Simulation summary

With MACE-MPA-0 (machine-learned potential), we obtain for Ba$_{2}$Mg$_{2}$SiGe [Pmc2$_{1}$] (remark: without LO-TO splitting) a highest optical phonon frequency at Γ of 238 cm-1. With r2SCAN, we obtain for SrPdNi4 [P-6m2] a ΔE$_{f}$ of -0.05 eV/atom.